DFT results

FeVSiO5 in C2/c, #15 was studied in r²SCAN+U, where its E_f equals -2.48 eV atom⁻¹.